When t-phase HfO$_{2}$ (space group P42/nmc) with 12.5 cation% Lu and 12.5 cation% Ta (stress-free, Hf$_{24}$Lu$_{4}$Ta$_{4}$O$_{64}$ SQS supercell, one configuration) is calculated with r²SCAN+rVV10 (remark: not checked against measurements; the tetragonal cell is distorted, and is tetragonal only on average), the mean optical permittivity is 4.78.
When the reaction [ZrF(OH)(H$_{2}$O)$_{6}$]²⁺ + HF ⇌ [ZrF$_{2}$(H$_{2}$O)$_{6}$]²⁺ + H$_{2}$O in aqueous solution is calculated with PBE0-D3(BJ)/SMD//B3LYP-D4 with 12 explicit outer waters (remark: not checked against measurements, and ωB97M-V/SMD's mean absolute error on binding constants is 1.8 log units), the log10 of the equilibrium constant at 25 °C is 7.7.
We ran CCSD(T)//ωB97X-D3(BJ) on gaseous As2 (name: diarsenic) and found that its vertical ionization energy is 9.82 eV and its adiabatic ionization energy is 9.58 eV.
We ran HSE06 on amorphous indium zinc oxide (In:Zn = 1:3) with self-trapped holes forming a peroxide defect of charge +2 (Fermi level at the conduction band minimum, against the perfect film) (remark: a learned potential made the glass; not checked against measurements, and a related check on crystals missed) and found that its standard deviation over sites at the top of the valence band of the formation energy (charge +2) is 0.50 eV.
When an O atom (neighbours Zn at 2.14 Å (which has 4 O), In at 2.28 Å (6 O), In at 2.30 Å (6 O), In at 2.33 Å (6 O), In at 2.42 Å (6 O)) in amorphous InGaZnO$_{4}$ quenched at 3 K/ps (quenched structure 4, no defects, broadening of 1 eV, energy axis shifted so the ZnO peak matches experiment) is calculated with r²SCAN with half a core hole (remark: not checked against measurements; a learned potential made the glass), the peak cross-section of the O K-edge absorption (1st of 2 peaks) is 1.42 Mb and the peak cross-section of the O K-edge absorption (2nd of 2 peaks) is 0.80 Mb.
We ran ωB97X-D3(BJ) on the transition state of the gas-phase ligand exchange Si(CH3)3(N(CH3)2) + SiH2Cl2 → SiCl(CH3)2(N(CH3)2) + SiH2ClCH3 (singlet pathway) and found that its Si-C distance (forming bond) is 1.92 Å and its Si-C Mayer bond order (forming bond) is 1.00.
We ran r²SCAN+rVV10 on rev-vdW-DF2 geometries on an ordered monolayer of the thiol C2H6S (R-SH → RS* + ½ H2, R = ethyl) on bare Cu(111) (4.55 molecules per nm², 1 per cell) (remark: this kind of calculation missed its lab check; without the metal adatoms that real thiolates bind; such changes were mostly too negative) and found that its change in work function on coating is -1.33 eV.
When O2 adsorbed on Ni/Si-terminated NiSi(111) is calculated with detailed balance with unit sticking on optB88-vdW//rev-vdW-DF2 (remark: the same calculation in rev-vdW-DF2 missed its lab check on binding energies), the log10 of the desorption rate constant in s⁻¹ (200 °C) is -17.6, the log10 of the desorption rate constant in s⁻¹ (300 °C) is -11.7 and the log10 of the desorption rate constant in s⁻¹ (400 °C) is -7.6.
When a Cu atom occupying a Si lattice site (Cu$_{Si}$) in 4H-SiC (P6$_{3}$mc) (4H polytype, charge -1, spin 1, on the hexagonal site of Si, about C3v symmetry, nucleus: C with 4 Si at 1.88 to 1.90 Å, 4.76 Å from the atom with the most spin, mean of 6 alike) is calculated with HSE06 (remark: not fully relaxed), the principal ¹³C hyperfine value (smallest in size) is 3.78 MHz, the principal ¹³C hyperfine value (middle in size) is 3.90 MHz, the principal ¹³C hyperfine value (largest in size) is 9.57 MHz and the core-polarization part of the isotropic ¹³C hyperfine coupling is -1.97 MHz.
When a 1T-HfS$_{2}$-monolayer-supported W6 cluster (unreacted with the surface) is calculated with HSE06+D3(BJ)//r²SCAN+rVV10 (remark: the same calculation in r2SCAN+rVV10 missed its lab check; rests on an intact structure that is metastable against reacting with the surface; the flat form isn't level), the energy of the heaped or upright form less the flat-lying form is -2.73 eV.
We ran detailed balance with unit sticking on optB88-vdW//rev-vdW-DF2 on AlCl adsorbed on Al-terminated Al3Ta(110) (remark: the same calculation in rev-vdW-DF2 missed its lab check on binding energies; some starts fell apart, so it may be short-lived) and found that its log10 of the desorption rate constant in s⁻¹ (200 °C) is 1.5, its log10 of the desorption rate constant in s⁻¹ (300 °C) is 4.0 and its log10 of the desorption rate constant in s⁻¹ (400 °C) is 5.7.
We ran r2SCAN on a defect pair of C in an interstitial position and F in an interstitial position (C$_{i}$–F$_{i}$) in Si (charge 0, Cs symmetry, local vibrational mode: the highest of 3) and found that its harmonic wavenumber is 888 cm-1, its harmonic wavenumber (64-site cell, one k-point) is 897 cm-1, its harmonic wavenumber (¹³C in place of ¹²C at the defect's C) is 860 cm-1 and its harmonic wavenumber (³⁰Si in place of ²⁸Si at a Si 1.65 Å from the defect's F) is 884 cm-1.